Simulation summary

[rev-vdW-DF2//r²SCAN+rVV10] α-quartz SiO2(0001) surface with 9.7 geminal OH groups per nm², etch step (*O)2SiF2 + Cl2(g) → (*O)SiClF2 + *OCl (Cl2 breaking the Si-O back bond), 1.44 nm² cell (remark: r2SCAN+rVV10 missed its lab check on barriers; a lower path may exist): activation barrier (from the adsorbed state) = 2.57 eV, transition-state energy (relative to the separated reactants) = 2.25 eV, overall barrier (largest rise from any state to a later one) = 2.57 eV
[HSE06-D3(BJ)//r²SCAN+rVV10] 2×1-reconstructed Ge(100) with each dimer atom terminated by one H, reaction Ge-H* + HfCl4 → Ge-Cl* + HfHCl3 (ligand's swap with surface hydrogen), 1.28 nm² cell (remark: not checked against measurements): activation barrier (from the adsorbed state) = 1.23 eV, transition-state energy (relative to the separated reactants) = 0.44 eV, reverse barrier (from the adsorbed products) = 0.16 eV, overall barrier (largest rise from any state to a later one, desorption included) = 2.03 eV
[r²SCAN+rVV10] Si(111) with one H bonded to every outermost Si atom, etch step (*Si)3SiF + HCl(g) → (*Si)2SiClF + *SiH (HCl breaking the Si-Si back bond), 1.15 nm² cell (remark: this method missed its lab check on barriers): activation barrier (from the adsorbed state) = 1.74 eV, transition-state energy (relative to the separated reactants) = 1.54 eV, reverse barrier = 1.73 eV
[r²SCAN+rVV10] clean Si(001)-2×1 with a single Ge atom immediately beneath the site, reaction AsH3(g) → AsH2* + H* (dissociative adsorption) at the two atoms of one dimer (bare Si and bare Si), 2.36 nm² cell (remark: this method missed its lab check on barriers): activation barrier (from the adsorbed state) = 0.58 eV, transition-state energy (relative to the separated reactants) = -0.45 eV, reverse barrier = 2.10 eV
[optB88-vdW//r²SCAN+rVV10] Ru (0001), bare, reaction EtI → C2H4* + I* + H* (in which further bonds part too; EtI = iodoethane), 1.01 nm² cell (remark: r2SCAN+rVV10 missed its lab check on barriers; a lower path may exist; a structure isn't fully relaxed; its electronic state is in doubt): activation barrier (from the adsorbed state) = 0.13 eV, transition-state energy (relative to the separated reactants) = -1.24 eV
[PBE0-D3(BJ) on r²SCAN+rVV10 geometries] amorphous Al2O3 network, reaction Al-O + CH3OH → Al-OCH3 + H-O of one molecule with one Al-O bond, at the bond with the lowest transition state found (remark: barely checked against measurements; a learned potential made the glass; probably about 0.2 eV too low, to judge by coupled cluster on molecules; the search is unsure in glasses with a metal; the molecule may have easier ways to react; the attacked bond doesn't fully break; a higher saddle may lie on the way): activation barrier (from the molecule's lowest state beside the bond) = 0.06 eV
[RPBE//r²SCAN+rVV10] H-covered 4H-SiC(000-1) with bilayer steps, apart from the reacting sites, reaction SiH4(g) → SiH3* + H* (dissociative adsorption) at two neighbouring atoms of a step's edge (bare Si and bare Si), 2.62 nm² cell (remark: r2SCAN+rVV10 missed its lab check on barriers; a barrierless path may exist; a spin crossing wasn't calculated; a structure isn't fully relaxed; its electronic state is in doubt): activation barrier (from the adsorbed state) = 0.10 eV, transition-state energy (relative to the separated reactants) = 0.18 eV, overall barrier (largest rise from any state to a later one) = 0.18 eV
[r²SCAN+rVV10] hydroxylated wurtzite ZnO(0001) with 5.6 bridging OH/nm², reaction O-H* + Sn(OMe)4 → O-Sn(OMe)3* + MeOH (first ligand exchange), 1.08 nm² cell (remark: this method missed its lab check on barriers; other bonds change too; the polar slab has an unscreened field): activation barrier (from the adsorbed state) = 0.70 eV, overall barrier (largest rise from any state to a later one, desorption included) = 1.38 eV
[rev-vdW-DF2//r²SCAN+rVV10] native oxide of molybdenum, modeled as amorphous MoO3 with 4.1 OH per nm², reaction O-H* + Hf(NMe2)4 → O-Hf(NMe2)3* + HNMe2 (Hf(NMe2)4 = tetrakis(dimethylamido)hafnium) at a full inhibitor layer of acetic acid (bound by AcOH + OH* → C2H3O2* + H2O; 4.1 per nm²), less one molecule per cell,, 1.46 nm² cell (remark: not checked against measurements; a structure isn't fully relaxed; from a constrained structure, not a true saddle; its electronic state is in doubt; one patch of a glass that a learned potential made; the reference layer relaxed to a lower form; the true top may be higher): activation barrier (from the adsorbed state) = 0.15 eV
[HSE06-D3(BJ)//r²SCAN+rVV10] amorphous HfO2 with 6.7 OH per nm², reaction toluidine → toluidine* (which only swaps a proton with the surface; toluidine = p-toluidine), 1.19 nm² cell (remark: r2SCAN+rVV10 missed its lab check on barriers; one patch of a glass that a learned potential made; the step only swaps a proton, and leaves the molecule whole): activation barrier (from the adsorbed state) = 1.20 eV, transition-state energy (relative to the separated reactants) = -0.50 eV
[r²SCAN+rVV10] defective α-AlF3(01-12) surface with one AlF3 added as an ad-unit, ligand transfer F* + HBr → Br* + HF, which hands Br to the added Al atom (originally bonded to 5 F), 1.92 nm² cell (remark: this method missed its lab check on barriers; the barrier may be largely the molecule's release from another site): activation barrier (from the adsorbed state) = 1.58 eV, transition-state energy (relative to the separated reactants) = 0.57 eV, reverse barrier (from the adsorbed products) = 0.48 eV
[RPBE//r²SCAN+rVV10] bare TiN(100), reaction Hthd → thd* + H* (by O-H scission, with the H going to the surface's N; Hthd = 2,2,6,6-tetramethyl-3,5-heptanedione (enol)), 1.78 nm² cell (remark: r2SCAN+rVV10 missed its lab check on barriers; a structure isn't fully relaxed; the path was followed in a higher electronic state): activation barrier (from the adsorbed state) = 0.10 eV, transition-state energy (relative to the separated reactants) = 0.65 eV
[r²SCAN+rVV10] hydroxylated monoclinic ZrO2(-111), with 4.5 bridging OH per nm², reaction MoO2Br2 → MoO2Br* + Br*, 1.33 nm² cell (remark: this method missed its lab check on barriers; an approximate top, which may be no true saddle; an unconfirmed saddle; includes a rearrangement of the surface; the adsorbed molecule has a nearly broken bond): activation barrier (from the adsorbed state) = 0.07 eV
[r²SCAN+rVV10] Al(111) with 3.6×10¹⁴ cm⁻² I adsorbed on the terrace, etch step *AlI + *I → AlI2(g) (the Al is an adatom, and takes I from the terrace), 1.10 nm² cell (remark: not checked against measurements; another form of the site takes a further ligand with no barrier; the saddle may be that of another motion): activation barrier = 0.02 eV
[r²SCAN+rVV10] W (110), bare, reaction CH3SO3* → CH3* + SO2* + O* at a full inhibitor layer of methanesulfonic acid (bound by MeSO3H → CH3SO3* + ½ H2; 6.1 per nm²), 1.48 nm² cell (remark: this method missed its lab check on layers' densities and losses; other bonds change too): activation barrier = 1.59 eV, largest barrier from a minimum on the path itself = 2.86 eV
[HSE06-D3(BJ)//r²SCAN+rVV10] amorphous Si2N2O functionalized with NH2 at 1.7/nm², OH at 3.4/nm² and NH at 3.4/nm², reaction O-H* + Si2H6 → O-SiH3* + SiH4, 1.18 nm² cell (remark: r2SCAN+rVV10 missed its lab check on barriers; its edge-sharing tetrahedra may be unusually reactive; one patch of a glass that a learned potential made; the slab has a lower form): activation barrier (from the adsorbed state) = 1.67 eV, transition-state energy (relative to the separated reactants) = 1.08 eV
[rev-vdW-DF2//r²SCAN+rVV10] β-Si3N4(0001) with 6.0 NH2 and 6.0 NH per nm², reaction N-Hf(NEtMe)3* + NH3 + NH3 → N-Hf(NH2)(NEtMe)2* + HNEtMe + NH3 (co-reactant's ligand exchange; following N-H* + Hf(NEtMe)4 → N-Hf(NEtMe)3* + HNEtMe; the grafted Hf is bonded to one NH and one NH2 of the surface), 1.50 nm² cell (remark: r2SCAN+rVV10 missed its lab check on barriers): activation barrier (from the adsorbed state) = 0.92 eV, transition-state energy (relative to the separated reactants) = 0.10 eV, reverse barrier (from the adsorbed products) = 0.49 eV, overall barrier (largest rise from any state to a later one, desorption included) = 1.04 eV
[rev-vdW-DF2//r²SCAN+rVV10] F-terminated β-Ga2O3(010) (11.6 F/nm²), ligand transfer F* + HI → I* + HF, which hands I to a top Ga atom (originally bonded to 3 F and 2 O), 1.37 nm² cell (remark: r2SCAN+rVV10 missed its lab check on barriers; a higher saddle may lie on the way; the saddle covers only a later part of the step; the saddle may be that of another motion; the surface is metastable, as it has a lower form): activation barrier (from the start of the path) = 0.11 eV, transition-state energy (relative to the separated reactants) = -0.70 eV
[HSE06-D3(BJ)//r²SCAN+rVV10] bare NiO(100), etch step CF4(g) → CF3 (on 1 Ni and 1 O) + F (on 1 Ni) (CF4 breaking its C-F bond), 1.38 nm² cell (remark: not checked against measurements; its electronic state is in doubt; no Hubbard U): activation barrier (from the adsorbed state) = 3.50 eV, transition-state energy (relative to the separated reactants) = 3.30 eV, reverse barrier = 3.34 eV, overall barrier (largest rise from any state to a later one) = 3.56 eV
[RPBE//r²SCAN+rVV10] H-covered GaN(0001) surface, reaction SiH2(g) + H* → SiH3* (insertion in a surface bond) at a surface Ga atom, H on three top atoms in four, 1.05 nm² cell (remark: not checked against measurements): activation barrier (from the adsorbed state) = 0.49 eV, reverse barrier = 1.51 eV
[r²SCAN+rVV10] (001)-(2×1) surface of Si0.75Ge0.25 strained to silicon (−1.0%), hydrogen-terminated away from the reaction site, reaction SiHCl3(g) → SiHCl2* + Cl* (dissociative adsorption) at the two atoms of one dimer (bare Ge and bare Ge), 2.36 nm² cell (remark: this method missed its lab check on barriers; one random arrangement of the alloy): activation barrier (from the adsorbed state) = 0.39 eV, transition-state energy (relative to the separated reactants) = -0.01 eV, reverse barrier = 1.68 eV, overall barrier (largest rise from any state to a later one) = 0.39 eV
[HSE06-D3(BJ)//r²SCAN+rVV10] otherwise clean Si(001)-2×1, with one Sb atom as the first atom's partner in its dimer, reaction Cl* + H* → HCl(g) (recombinative desorption) at neighbouring atoms of two dimers in one row (Si-Cl and Si-H), 2.36 nm² cell (remark: r2SCAN+rVV10 missed its lab check on barriers; the saddle may be that of another motion): activation barrier = 2.66 eV, reverse barrier (from an intermediate) = 0.16 eV, overall barrier (largest rise from any state to a later one, desorption included) = 2.94 eV
[RPBE//r²SCAN+rVV10] Cu (100), bare, reaction MoF6 → MoF5* + F*, 1.01 nm² cell (remark: r2SCAN+rVV10 missed its lab check on barriers): activation barrier (from the adsorbed state) = 1.64 eV, transition-state energy (relative to the separated reactants) = 1.32 eV
[HSE06-D3(BJ)//r²SCAN+rVV10] otherwise bare Si(001)-(2×1) with one Sn atom immediately beneath the site, reaction H* + H* → H2(g) (recombinative desorption) at the two atoms of one dimer (Si-H and Si-H), 2.36 nm² cell (remark: r2SCAN+rVV10 missed its lab check on barriers): activation barrier = 2.44 eV, reverse barrier (from the adsorbed products) = 0.52 eV